Simulation summary

GdPuCl6 (C2, no. 5) | r2SCAN+rVV10 shifted to the HSE06 gap | direct optical absorption onset E_onset at 1 μm⁻¹ 4.49 eV | theoretical onset–gap separation (E_onset − E_gap) 0.90 eV | direct optical absorption onset E_onset at 10 μm⁻¹ 6.20 eV | α_direct at λ = 589 nm 0.00 per μm | ideal PCE at 0.5 μm absorber thickness (direct transitions only) 0.1 %
Mg2Ni3Ir (P63/mmc, no. 194) | r2SCAN | ratio of absorption cross-section to particle volume for a small sphere suspended in water at wavelengths of 400 to 700 nm 15 μm²/μm³ | ratio of absorption cross-section to particle volume for a small sphere suspended in water at wavelengths of 700 to 1350 nm 4.0 μm²/μm³
Rb2KCeF6 (P21/c, no. 14) | r2SCAN+U | rubidium 4p occupation number per atom 6.0 | Rb 4p-band center vs. VBM (occupied states) -11.61 eV | potassium 3p occupation number per atom 6.0 | K 3p-band center vs. VBM (occupied states) -13.76 eV | cerium 5d occupation number per atom 1.0 | Ce 5d-band center vs. VBM (occupied states) -5.86 eV
UPdPt6 (P4/mmm, no. 123) | r2SCAN | ρλ along the worst axis 15.4 ×10⁻¹⁶ Ω m²